First-principles data

trigonal Al3Pt2 (P-3m1, no. 164) / rev-vdW-DF2 / atomic volume 16.2 A^3/atom
slab model of the monoclinic HfO2 (011) surface (P21/c, free-standing, 8 cation layers), with 1 adsorbed H2O per face in a 37 Å² surface unit cell / r2SCAN+rVV10 (remark: not checked against measurements; sensitive to the arrangement of H; the k-mesh can miss a band edge) / mean ionization potential (IP) of the top and bottom surfaces 6.22 eV / electron affinity χ (two-surface average) 1.54 eV / calculated electronic band gap (counting any surface states) 4.69 eV
the gas-phase dissociation Co(CO)(NO)(SMe2) → Co(CO)(SMe2) + NO / ωB97M-V//ωB97X-D3(BJ) (remark: not checked against measurements; spin-contaminated) / energy required to break the bond at T = 0 K 1.70 eV
bare TiN(100), surface Ti atom (bonded to 5 N, and to N of the adsorbate; 0.2 Å above the adsorbate-free surface's top heavy atom) beside the adsorbed product of the step SiMe3(NMe2) → SiMe3* + NMe2*, coverage 0.86 per nm² / PBEsol ΔSCF on r2SCAN+rVV10 geometries (remark: its lab check passed, but had no case like this; its calibration, in a metal, may not carry over; the product may have lower forms) / titanium 2p3/2 electron binding energy below the Fermi level after calibration against a single experimental peak 455.11 eV
SiH3SiHSiH3 on the Si-terminated (111) surface of CoSi2 / RPBE//rev-vdW-DF2 (remark: the same calculation in rev-vdW-DF2 missed its lab check; a bond is so stretched that an adsorbate may be little more than its pieces; some starts fell apart, so it may be short-lived) / formation energy with SiH4(g) and H2(g) as reference states -0.50 eV
gas-phase dissociation Hf(NMe2)3(NEtMe)⁺ → Hf(NMe2)2(NEtMe) + NMe2⁺ / ωB97M-V//ωB97X-D3(BJ) (remark: not checked against measurements; a ground state's spin is unsure; the ion is taken intact, though it has a lower isomer) / fragmentation energy at 0 K 6.10 eV
MoO2F2 on Mo(110) with 23.2 preadsorbed B atoms per nm², 1.12 nm² surface supercell / rev-vdW-DF2 / intra-adsorbate Mo–F bond length 1.86 Å / intra-adsorbate Mo–O bond length 1.69 Å
aqueous cleavage of the Ga-O bond of [Ga(OH)3-OSi(OH)3]⁻ (a cluster model of a silicate of Ga) by acid hydrolysis with H3O⁺, 3 extra explicit H2O, [etchant] = 1 M, hydrolysis pathway / LC-ωPBE-D3(BJ)/SMD//B3LYP-D4 (remark: this method missed its lab check; the change with temperature is unreliable; the metal has fewer neighbors than in many solids, so may react far more easily than its film; the metal may hold too few waters; ωB97M-V's barriers on metals are below measured ones; forms with a further bridge, which can be much lower, were left out) / log10(k_Eyring/s⁻¹) per bond at 80 °C with 1 mol/L etchant 7.6 / log10(k_Eyring/s⁻¹) per bond at 160 °C with 1 mol/L etchant 7.7
isolated Na⁰–Ca⁰ atom pair, lowest-energy state found, with respect to the isolated atoms / scalar-relativistic LDA (remark: not checked against measurements) / interaction energy at a separation of 0.4 Å 1030.0 eV / interaction energy at a separation of 0.45 Å 756.6 eV / interaction energy at a separation of 0.5 Å 553.4 eV / interaction energy at a separation of 0.6 Å 311.4 eV / interaction energy at a separation of 0.7 Å 189.4 eV / interaction energy at a separation of 0.8 Å 123.7 eV
Si-terminated C54 TiSi2(010) roughened by a half-monolayer strip of its own atoms between two straight steps, cut with its top layer 0.72 Å above the next (Ti) layer, steps about 12.8 Å apart, 122 Å² surface cell, with a the shortest axis and c the longest / r²SCAN (remark: not checked against measurements; the bare face reconstructs in this cell) / k∥-conserving fraction of electron reflection 0.38 / interband reflection fraction for electrons 0.45
first transition state in the aqueous cleavage of the Si-Si bond of Si(OSiH3)(SiH3)(OH)-SiH3 (a cluster model of silicon with oxygen) by water, 3 further explicit waters, in pure water, associative path; at this point: Si-O forms and 2 H transfers / ωB97M-V/SMD//B3LYP-D4 / Si(central)–Si(leaving) Wiberg index 0.90 / partial charge on the central Si from IAO population analysis 1.11 e / IAO atomic charge on the departing Si atom 0.29 e / Wiberg bond order (WBO) of the forming silicon–oxygen bond 0.48
amorphous SiO2 with 4.1 OH per nm², reaction O-H* + Ru(EtCp)2 → O-Ru(EtCp)* + EtCpH (Ru(EtCp)2 = bis(ethylcyclopentadienyl)ruthenium) at a full inhibitor layer of methanesulfonic acid (bound by MeSO3H + OH* → CH3SO3* + H2O; 3.4 per nm²), 1.45 nm² cell, gas at 10 Pa / transition-state theory on rev-vdW-DF2//r2SCAN+rVV10 (remark: not checked against measurements; a spectator ligand has slipped on or left its metal; one patch of a glass that a learned potential made; the slab has a lower form; with estimated vibrations) / common logarithm of the net per-site reaction rate in s⁻¹ at 150 °C, competition from other reactions ignored -39.4 / common logarithm of the net per-site reaction rate in s⁻¹ at 250 °C, competition from other reactions ignored -32.5 / common logarithm of the net per-site reaction rate in s⁻¹ at 350 °C, competition from other reactions ignored -27.7
low-density non-crystalline InGaZnO4 (mass density 4.75 g/cm³), O atom (bonded to 2 In and 1 Ga at 1.86 to 2.11 Å), quenched, defect-free, sample ID 3 / r2SCAN with semicore states (remark: such values missed their lab check; a learned potential made the glass) / nuclear quadrupole coupling constant C_Q of ¹⁷O 4.95 MHz
O at the asymmetric 52.2° grain boundary (3 -4 0)/(2 -11 10) (Σ75) in fcc Ir, lowest arrangement found, 3.61 solute atoms per nm² / RPBE (remark: not checked against measurements; the solute changed the boundary's structure) / Ē_seg per solute atom from the most stable bulk Ir site, negative if bound -2.18 eV
a-InGaZnO (In:Ga:Zn = 5:1:6), O atom (bonded to 1 Ga and 2 Zn; 3.47 Å from the defect) at an O vacancy (charge 0; the missing O was bonded to 1 In and 3 Zn; nearest metals In at 1.5 Å, Zn at 1.8 Å, Zn at 1.9 Å, Zn at 2.6 Å and Zn at 3.0 Å) / r²SCAN (remark: such values missed their lab check; a learned potential made the glass) / nuclear quadrupole coupling constant C_Q of ¹⁷O -3.13 MHz / quadrupolar asymmetry parameter η_Q 0.81
cubic ruthenium aluminide (RuAl) (Pm-3m, no. 221), vacancy-mediated lithium diffusion, substitutional on the Al site, paired with an Al vacancy, chemical potentials limited by the elemental phases or spontaneous vacancy formation, competing compounds neglected / r²SCAN (remark: this method missed its lab check; a structure wasn't relaxed in its final electronic state; an upper bound; the vacancy wasn't relaxed in its final electronic state; diffusion in real samples may be far faster) / E_a for diffusion, equilibrium c_v, Ru-rich 5.27 eV / E_a for diffusion, equilibrium c_v, Al-rich 6.69 eV
gas-phase reaction WCl6 → WCl5 + Cl / ωB97M-V//PBE0-D3(BJ) (remark: spin-orbit coupling is treated only roughly) / ΔH_298K of reaction 183.0 kJ/mol
bare Ru(0001) vs. amorphous Si3N4, NH2 and NH densities 4.3 and 4.3 nm⁻², initial uptake of bis(ethylcyclopentadienyl)ruthenium after the inhibitor acetic acid (100 Pa; a full layer wherever it stays), partial pressure of the precursor: 10 Pa / transition-state theory on optB88-vdW//r2SCAN+rVV10 (no better than guessing on published processes) (remark: r2SCAN+rVV10 missed its lab check on sticking probabilities; first steps on ideal surfaces, not a film's selectivity; one patch of a glass that a learned potential made; the slab has a lower form; this approach missed its lab check on selectivity; uptake on Ru(0001) is rough; uptake on Si3N4 may be too low) / log10 of the ratio of the uptake rate on Ru(0001) to that on Si3N4 at 150 °C -15.2 / log10 of the ratio of the uptake rate on Ru(0001) to that on Si3N4 at 250 °C -12.3 / log10 of the ratio of the uptake rate on Ru(0001) to that on Si3N4 at 350 °C -10.4
reaction RhCp(CO)2* → Rh(CO)2* + (Cp)* on Rh(111) precovered with 1.3 (Cp) per nm², 1.57 nm² surface supercell / harmonic transition-state theory on RPBE//rev-vdW-DF2 (remark: DFT didn't follow the whole path; may be too fast, as any rise to the separated fragments isn't counted) / base-10 logarithm of the reaction probability per incident gas molecule at 300 °C, if not blocked by the layer -1.5
hafnon (hafnium orthosilicate), Vac_Si defect, charge -2, spin 1, about C2 symmetry, nucleus: Si with 4 O at 1.62 to 1.63 Å, 3.4 Å from the atom with the most spin, mean of 2 alike / r2SCAN on HSE06 geometries (remark: this charge is never the stable one; the isotropic part lacks core polarization) / ²⁹Si isotropic hyperfine coupling constant 0.21 MHz / axial spin-dipolar term b of the ²⁹Si A-tensor (A∥ = a_iso + 2b) -0.24 MHz
otherwise clean Si(001)-(2×1) with the first atom dimerised to one As atom, reaction Cl* + H* → HCl(g) (recombinative desorption) at neighbouring atoms of two dimers in one row (Si-Cl and Si-H), surface cell area 2.36 nm² / HSE06-D3(BJ)//r2SCAN+rVV10 (remark: not checked against measurements) / reaction energy including product desorption 2.95 eV / reaction energy, final state = products on the surface before desorption 2.99 eV / desorption energy of the gaseous product -0.05 eV
amorphous Ga-Zn-O with Ga:Zn = 1:1, O atom (bonded to 1 Ga and 2 Zn; to 1 Ga and 3 Zn without the defect; 2.64 Å from the defect) at interstitial H (charge -1; as a hydroxyl; nearest metals Ga at 2.4 Å, Zn at 2.4 Å, Zn at 2.7 Å, Zn at 3.1 Å and Zn at 3.2 Å) / LAK on r2SCAN geometries (remark: such values missed their lab check; a learned potential made the glass; metals trap two of the electrons, and in HSE06 such forms are almost never as stable as charge +1; includes a lasting rearrangement of the glass) / nuclear quadrupole coupling constant C_Q of ¹⁷O -3.59 MHz
sublimation of VF5, chain structure, space group Pnma, 8 formula units per primitive cell / rev-vdW-DF2 (remark: this method missed its lab check on differences between like compounds; this functional's sublimation energies depend on the pseudopotentials) / ΔE_sub (static, no vibrations) 40.5 kJ/mol / estimated sublimation enthalpy ΔH_sub at 298 K (static ΔE_sub − 2RT) 35.5 kJ/mol
the gas-phase reaction B(NMe2)(OH)2 → B(OH)2 + NMe2 / ωB97M-V//PBE0-D3(BJ) (remark: not checked against measurements) / bond dissociation enthalpy at 298 K 491.0 kJ/mol / Gibbs energy change on reaction at 298 K and 1 bar 437 kJ/mol / Gibbs energy change on reaction at 500 K and 1 bar 400 kJ/mol / Gibbs energy change on reaction at 700 K and 1 bar 363 kJ/mol